Formula & Symmetry & Case & Functional & Average strain perpendicular to the loading direction [%] \\
\hline
tetragonal Fe₆PtGe & No. 123 & -1.6% [001] uniaxial strain & DFT-PBE & 0.717 \\
hexagonal KCo₂Hg₉ & No. 191 & -1% [11̄00] uniaxial strain & DFT-PBE & 0.432 \\
trigonal ScGe₂SbTe₅ & No. 156 & -1% [11̄00] uniaxial strain & rev-vdW-DF2 & 0.287 \\
trigonal ordered Mg₀.₅Zn₀.₅O & No. 156 & -1.5% [112̄0] uniaxial strain & DFT-PBEsol & 0.552 \\
tetragonal ordered BaZr₀.₅Ti₀.₅O₃ & No. 123 & -3% [110] uniaxial strain & DFT-PBEsol & 0.743 \\
LaYAl2O6 & I-42m & -0.5% uniaxial strain along [001] & DFT-PBEsol & 0.156 \\
WMoSe4 & P-3m1 & -1.5% uniaxial strain along [11-20] & PBE+D3(BJ) & 0.263 \\
BiSb & R3m & +3% uniaxial strain along [0001] & DFT (LDA) & -0.742 \\